According to PBEsol, at the ground state's structure, LaSCl (P4/nmm) has an estimated depth of the Ce³⁺ 5d level below the conduction band edge of 0.43 eV. According to r²SCAN+U, at the ground state's structure, CaLa5Si12ON21 (Cm) has an estimated depth of the Ce³⁺ 5d level below the conduction band edge of 0.58 eV. At the r²SCAN+U, at the ground state's structure level, Sr2LaAlO5 (Ima2) shows an estimated depth of the Ce³⁺ 5d level below the conduction band edge of 0.64 eV. According to PBEsol, at the ground state's structure, γ-Ca2SiO4 has an estimated depth of the Ce³⁺ 5d level below the conduction band edge of 1.23 eV. According to PBEsol, at the ground state's structure, CaYAlO4 (Pnma) has an estimated depth of the Ce³⁺ 5d level below the conduction band edge of 0.02 eV. At the r²SCAN+U, at the ground state's structure level, eringaite (Ca3Sc2Si3O12) shows an estimated depth of the Ce³⁺ 5d level below the conduction band edge of 1.00 eV. According to r²SCAN+U, at the ground state's structure, LaLuB2O6 (P21/c) has an estimated depth of the Ce³⁺ 5d level below the conduction band edge of 0.75 eV. According to r²SCAN+U, at the ground state's structure, Lu2BeO4 (Pnma) has an estimated depth of the Ce³⁺ 5d level below the conduction band edge of 0.11 eV. At the PBEsol, at the ground state's structure level, Gd12Al17Si3O45N3 (P1) (site: Gd1) shows an estimated depth of the Ce³⁺ 5d level below the conduction band edge of 0.49 eV. According to r²SCAN+U, at the ground state's structure, BaMg2Ga2N4 (P4/m) has an estimated depth of the Ce³⁺ 5d level below the conduction band edge of 0.28 eV. According to PBEsol, at the ground state's structure, Ca2Lu2Si2O9 (P21/c) has an estimated depth of the Ce³⁺ 5d level below the conduction band edge of 0.43 eV. At the r²SCAN+U, at the ground state's structure level, Ca14Ac7P6NI28 (P3) shows an estimated depth of the Ce³⁺ 5d level below the conduction band edge of 0.28 eV.